{"formula": "bare Cu(111) surface relative to amorphous SiO2 with 4.1 OH nm⁻²", "case": "initial uptake of (cyclopentadienyl)tris(dimethylamido)hafnium after the inhibitor methanesulfonic acid (100 Pa; a layer with a one-molecule gap in each cell wherever it stays), 10 Pa precursor partial pressure", "xc": "transition-state theory on r²SCAN+rVV10 (no better than guessing on published processes)", "remark": "this method missed its lab check on sticking probabilities; first steps on ideal surfaces, not a film's selectivity; one patch of a glass that a learned potential made; the slab has a lower form; this approach missed its lab check on selectivity; uptake on Cu(111) is rough; uptake on SiO2 is rough", "log10 of the uptake rate on Cu(111) over that on SiO2 (150 °C)": 5.0, "log10 of the uptake rate on Cu(111) over that on SiO2 (250 °C)": 4.7}